| Crystal | Symmetry | System | Theory | Remark | Fermi contact term of the ¹¹⁹Sn hyperfine interaction [MHz] | Anisotropic part (A∥ − a)/2 of the ¹¹⁹Sn hyperfine interaction [MHz] |
|---|---|---|---|---|---|---|
| rutile tin(IV) oxide | P4₂/mnm, tetragonal | Sb replacing Sn next to the Sn vacancy (Sb_Sn–V_Sn), charge -2, spin 1/2, about C1 symmetry, nucleus: Sn with 6 O at 1.94 to 2.10 Å, 4.73 Å from the atom with the most spin | DD-PBE0 on HSE06 geometries | not fully relaxed; the isotropic part lacks core polarization | 12.0 | -1.13 |